Computed values

A15 Mo$_{3}$Ge, $\mathrm{Sn_{Mo}}$ defect, substitution level 1/24 | SG4 | density of states within about 0.4 eV of the Fermi level: 0.548 states/eV per atom
Pu2TaRh9 in P-3m1 | MS-PBEl (remark: doubtful: a missing or small moment may come from starting with too little spin, or none) | density of states within about 0.4 eV of the Fermi level: 2.600 states/eV per atom
ZrMnZn$_{2}$Cu$_{2}$ in Imm2, no. 44 | PBEsol | density of states within about 0.4 eV of the Fermi level: 0.708 states/eV per atom | spin polarisation near the Fermi level: -73.33 % | largest spin moment on one atom: 3.217 μB | magnetocrystalline anisotropy (positive for an easy axis): 0.000 meV/atom | magnetocrystalline anisotropy per volume (positive for an easy axis): -0.003 MJ/m³ | orbital moment of the most magnetic element: 0.018 μB
Ta3RuSe8 in Cm, neutral Ru-on-Se antisite (site 1 of 4), 24-atom cell | r2SCAN+rVV10 | density of states within about 0.4 eV of the Fermi level: 0.525 states/eV per atom
Pd$_{5}$Au$_{2}$Cu in I4/mmm, no. 139, $\mathrm{Pt_{Au}}$ defect, 25% Pt doping | r2SCAN+SOC (remark: doubtful: the k-mesh, or the interpolation on it, may be too coarse) | density of states within about 0.4 eV of the Fermi level: 1.004 states/eV per atom
Sr2NiCuP2 in P-6m2 | vdW-DF-cx | density of states within about 0.4 eV of the Fermi level: 0.442 states/eV per atom
Hf$_{3}$AlN in Cmcm, no. 63, $\mathrm{Ca_{Hf}}$ defect (14-fold site), 8.33% Ca doping | HSE12s | density of states within about 0.4 eV of the Fermi level: 0.396 states/eV per atom
CuIn in P6$_{3}$/mmc, no. 194, $\mathrm{Cd_{In}}$ defect, substitution level 1/12 | N12 (remark: doubtful) | density of states within about 0.4 eV of the Fermi level: 0.362 states/eV per atom